Calculated properties

According to PBEsol+DMFT, a neutral Se vacancy (next to 1 In and 3 Ti) in CuTi4InSe8 (I-4m2) (28-atom cell) has a maximum dynamically screened moment of a d shell in the paramagnetic state of 0.629 μB and a maximum equal-time d-shell moment of 1.600 μB.
According to N12, FeSi-type PdGa(001) (d$_{slab}$ = 9.8 Å) has an electron work function of 4.1 eV.